Computed values

[DFT (r2SCAN)] TaNbC2 in I41/amd, (100) surface plane: surface energy σ = 1.6 J m-2
[DFT (r2SCAN)] Ba8Hf3Ta4O24 in Cmmm, (111) surface plane (remark: perhaps lowered by a distortion): surface energy σ = 1.2 J m-2
[r2SCAN+rVV10] Ra2Nb2O7 in Cmc21, (010) surface plane: surface energy σ = 0.5 J m-2
[r2SCAN+U] Ac3FeAl2O9 in C2/m, (20-1) surface: surface energy σ = 1.5 J m-2
[DFT (r2SCAN)] double perovskite La2MgGeO6, (10-11) surface plane: surface energy σ = 1.6 J m-2
[DFT (r2SCAN)] V2Tc2Si in I4/mmm, (001) surface plane: surface energy σ = 2.4 J m-2
[DFT (r2SCAN)] SrSi4O9 in P321, (20-21) surface: surface energy σ = 1.3 J m-2
[DFT (r2SCAN)] Li2CuAl in F-43m, (331) surface plane: surface energy σ = 1.0 J m-2